PET-OMAD-S+D3(BJ) (machine-learned potential) gives the (010) surface plane of BaSrZnP2 (space group No. 36) (8.3 Å slab) a γ_surf of 0.95 J m-2.
DFT-HSE06 predicts that the (0001) surface plane of Bi2S3 (space group No. 167) (12.4 Å slab) has a γ_surf of 0.30 J m-2.
r²SCAN+rVV10 predicts that the (11-20) surface plane of PdNi3In6 (space group No. 156) (8.8 Å slab) (remark: doubtful: it includes the strain energy of another functional's geometry) has a γ_surf of 1.25 J m-2.
PET-OMat-S (machine-learned potential) gives the (11-20) surface plane of SrVZnF6 (space group No. 149) (8.1 Å slab) a γ_surf of 0.58 J m-2.
N12 gives the (010) surface plane of Y3Ru2Ge4 (space group No. 12) (4.3 Å slab) (remark: doubtful: it includes the strain energy of another functional's geometry) a γ_surf of 1.60 J m-2.
DFT-PBEsol gives the (010) surface plane of Ca2Ir2InSn3 (space group No. 8) (6.5 Å slab) a γ_surf of 1.21 J m-2.
DFT-r2SCAN predicts that the (10-10) surface plane of La2Rh3Zn (space group No. 194) (14.5 Å slab) has a γ_surf of 1.32 J m-2.
HSEsol gives the (110) surface plane of ordered W0.5Mo0.5Ge2 (space group No. 123) (9.3 Å slab) (remark: doubtful: it includes the strain energy of another functional's geometry) a γ_surf of 2.23 J m-2.
revTPSS gives the (010) surface of YNbIr2Sb2 (space group Pmn21) (9.0 Å film) (remark: doubtful: it includes the strain energy of another functional's geometry) a γ_surf of 1.44 J m-2.
HISS predicts that the (100) surface of PdCu8 (space group I4/mmm) (7.6 Å film) (remark: doubtful: it includes the strain energy of another functional's geometry) has a γ_surf of 1.53 J m-2.
DFT-r2SCAN gives the (100) surface plane of Cs2GeCl5Br (space group No. 107) (7.3 Å slab) a γ_surf of 0.12 J m-2.
DFT-HSE06 gives the (110) surface plane of FeCo5 (space group No. 123) (10.4 Å slab) (remark: doubtful: it includes the strain energy of another functional's geometry) a γ_surf of 1.72 J m-2.
SevenNet-0 (machine-learned potential) gives the (001) surface plane of orthorhombic TlO4Cl (space group No. 62) (7.5 Å slab) a γ_surf of 0.04 J m-2.
SCAN+rVV10 gives the (100) surface plane of SrMgPdGe2 (space group No. 119) (8.6 Å slab) (remark: doubtful: it includes the strain energy of another functional's geometry) a γ_surf of 1.14 J m-2.
TM gives the (010) surface plane of SnSi6C (space group No. 8) (7.3 Å slab) (remark: doubtful: it includes the strain energy of another functional's geometry) a γ_surf of 1.09 J m-2.
PET-OMat-S (machine-learned potential) gives the (10-10) surface plane of Sc3Pt2Sn3 (space group No. 189) (19.3 Å slab) a γ_surf of 1.26 J m-2.
DFT-HSE06 predicts that the (110) surface plane of VW (space group No. 129) (8.7 Å slab) (remark: doubtful: it includes the strain energy of another functional's geometry) has a γ_surf of 3.23 J m-2.
r²SCAN+SOC gives the (11-20) surface plane of HgSbAs (space group No. 156) (21.8 Å slab) (remark: doubtful: it includes the strain energy of another functional's geometry) a γ_surf of 0.20 J m-2.
DFT-HSE06 predicts that the (010) surface plane of Ti2Mo3Si4 (space group No. 14) (13.2 Å slab) (remark: doubtful: it includes the strain energy of another functional's geometry) has a γ_surf of 2.28 J m-2.
DFT-PBEsol predicts that the (101) surface plane of RuRh2Ga3 (space group No. 123) (8.5 Å slab) has a γ_surf of 2.29 J m-2.
optPBE-vdW gives the (100) surface of Mg2MnSe3 (space group Imm2) (8.4 Å film) (remark: not the ground state; doubtful: it includes the strain energy of another functional's geometry) a γ_surf of 0.57 J m-2.
rev-vdW-DF2 predicts that the (100) surface plane of Cu8In (space group No. 139) (7.8 Å slab) (remark: doubtful: it includes the strain energy of another functional's geometry) has a γ_surf of 1.58 J m-2.
rev-vdW-DF2 predicts that the (100) surface plane of NbWMo4 (space group No. 35) (9.5 Å slab) (remark: doubtful: it includes the strain energy of another functional's geometry) has a γ_surf of 3.61 J m-2.
DFT-HSE06 predicts that the (100) surface plane of Pd6ZnSi (space group No. 139) (6.1 Å slab) (remark: doubtful: it includes the strain energy of another functional's geometry) has a γ_surf of 1.30 J m-2.